Simulation summary

Pd at the Cu position (PdCu) in stannite-type Cu2HgGeS4 (1 of 8 replaced) was studied in TM (remark: doubtful: it includes the strain energy of another functional's geometry), where its substitution energy equals 1.02 eV.